{"formula": "BaO6PbTi2", "sg": "I4mm", "xc": "G0W0 with the Bethe-Salpeter equation (from r2SCAN)", "energy of the lowest-lying direct excitonic state at the G₀W₀+BSE level [eV]": 3.35, "computed exciton binding energy included in the optical gap [eV]": 0.45}
{"formula": "KNbO2", "sg": "P-6m2", "xc": "G0W0 with the Bethe-Salpeter equation (from r2SCAN)", "energy of the lowest-lying direct excitonic state at the G₀W₀+BSE level [eV]": 2.08, "computed exciton binding energy included in the optical gap [eV]": 0.20}
{"formula": "BeGeAs2", "sg": "I-42d", "xc": "G0W0 with the Wannier-Mott model (from r2SCAN)", "remark": "with the binding by the Wannier-Mott model", "energy of the lowest-lying direct excitonic state at the G₀W₀+BSE level [eV]": 1.86}
{"formula": "O6PdSe2", "sg": "P2_1/c", "xc": "G0W0 with the Bethe-Salpeter equation (from r2SCAN)", "energy of the lowest-lying direct excitonic state at the G₀W₀+BSE level [eV]": 2.24, "computed exciton binding energy included in the optical gap [eV]": 0.93}
{"formula": "Na3OSb", "sg": "Cmc2_1", "xc": "G0W0 with the Bethe-Salpeter equation (from r2SCAN)", "energy of the lowest-lying direct excitonic state at the G₀W₀+BSE level [eV]": 1.81, "computed exciton binding energy included in the optical gap [eV]": 0.25}
{"formula": "AlGaO3", "sg": "R3c", "xc": "G0W0 with the Bethe-Salpeter equation (from r2SCAN)", "energy of the lowest-lying direct excitonic state at the G₀W₀+BSE level [eV]": 6.63}
{"formula": "BPS4", "sg": "P21", "xc": "G0W0 with the Bethe-Salpeter equation (from r2SCAN)", "energy of the lowest-lying direct excitonic state at the G₀W₀+BSE level [eV]": 3.80, "computed exciton binding energy included in the optical gap [eV]": 0.39}
{"formula": "Ca2O6Sr", "sg": "C2/c", "xc": "G0W0 with the Bethe-Salpeter equation (from r2SCAN)", "energy of the lowest-lying direct excitonic state at the G₀W₀+BSE level [eV]": 4.52, "computed exciton binding energy included in the optical gap [eV]": 2.42}
{"formula": "O8SnTi3", "sg": "P2", "xc": "G0W0 with the Bethe-Salpeter equation (from r2SCAN)", "energy of the lowest-lying direct excitonic state at the G₀W₀+BSE level [eV]": 3.94, "computed exciton binding energy included in the optical gap [eV]": 0.43}
{"formula": "La4O9Y2", "sg": "C2/m", "xc": "G0W0 with the Bethe-Salpeter equation (from r2SCAN)", "energy of the lowest-lying direct excitonic state at the G₀W₀+BSE level [eV]": 5.31, "computed exciton binding energy included in the optical gap [eV]": 0.61}
{"formula": "perovskite CaO3Sn", "xc": "G0W0 with the Bethe-Salpeter equation (from r2SCAN)", "energy of the lowest-lying direct excitonic state at the G₀W₀+BSE level [eV]": 4.67, "computed exciton binding energy included in the optical gap [eV]": 0.32}
{"formula": "rock salt CaS", "xc": "G0W0 with the Bethe-Salpeter equation (from r2SCAN)", "energy of the lowest-lying direct excitonic state at the G₀W₀+BSE level [eV]": 5.03, "computed exciton binding energy included in the optical gap [eV]": 0.32}
{"formula": "Mg3N4W", "sg": "I-42m", "xc": "G0W0 with the Bethe-Salpeter equation (from r2SCAN)", "energy of the lowest-lying direct excitonic state at the G₀W₀+BSE level [eV]": 4.42, "computed exciton binding energy included in the optical gap [eV]": 0.48}